| Formula | Case | Functional | Remark | E<sub>em</sub> for hole capture at q = +1 (vertical, if radiative) [eV] | Vertical absorption energy for exciting a valence band electron to the defect at charge +2 [eV] |
|---|---|---|---|---|---|
| m-hafnium oxide | Co interstitial, net spin 1 μB at charge +2 and 2 μB at charge +1 | DD-r2SCAN | a lower electronic state was found; the host also self-traps holes; such values missed their lab check | 2.14 | 4.80 |